We ran r2SCAN on rhombohedral LiV3O4 [R-3m] and found that its volume is 9.4 Å3/atom. When triclinic Mn2Co2GeSi [P1] is calculated with r2SCAN, the volume is 12.4 Å3/atom. When the (133) surface plane of orthorhombic HfTi2Si6 [Cmcm] is calculated with r2SCAN, the surface energy σ is 1.60 J/m2. We ran r2SCAN on the (102) surface plane of tetragonal IrOs2O6 [P42/mnm] and found that its surface energy σ is 2.03 J/m2. When cubic Bi3Ga5O12 [Ia-3d] is calculated with r²SCAN+rVV10, the bulk elastic modulus is 169 GPa. When orthorhombic Nb11WB12 [Imm2] is calculated with r2SCAN, the volume is 11.3 Å3/atom. We ran r2SCAN on the (001) surface plane of orthorhombic La3Ir2Cu [Pnma] (remark: on (001), C next to La, H to Ir) and found that its dissociative chemisorption energy of CH4 with fragments on neighbouring sites at the r²SCAN level is -0.13 eV. We ran r2SCAN on rhombohedral Sc6Ti21C26 [R-3m] (remark: the magnetic order is undecided) and found that its max. atomic moment is 0.04 μ_B, its μ0M is 0.02 T and its modulus of the electron spin polarization P(EF) is 2 %. When rhombohedral KHf3N4 [R-3m] is calculated with r²SCAN+rVV10, the theoretical density is 9.96 g/cm3, the decomposition energy (negative if stable) is 26 meV/atom, the cohesive energy per atom is 6.75 eV/atom and the total density of states (TDOS) at EF is 0.15 per eV per atom. When the (10-11) surface plane of hexagonal RaNbO3 [P63/mmc] is calculated with r²SCAN+rVV10 (remark: may be polar), the surface energy σ is 1.30 J/m2. We ran r²SCANh on Ca23PdSn4O32 [P2/m] and found that its formation energy from the elements is -2.86 eV/atom. We ran HSE06 on monoclinic MoSb2O8 [P21] and found that its calculated bandgap is 2.88 eV. When the (102) surface plane of tetragonal MgGa2SiP4 [I-42m] (slab: large) is calculated with the study of adsorption in HSE06+D4 (starting from r²SCAN's structures), the adsorption energy ΔE_H calculated with HSE06+D4 is -0.22 eV. When BaAg2GeS4 [I-42m] is calculated with DD-r²SCANH with spin-orbit coupling, the Eg^dir − Eg (DD-r2SCANH) is 0.43 eV. When the (10-10) surface plane of hexagonal Ca6RuPd2 [P-62m] is calculated with r2SCAN, the workfunction is 2.69 eV. When Ba5Ta2O10 [Ama2] is calculated with r2SCAN, the net magnetic moment μ is 0.00 Bohr magnetons per atom.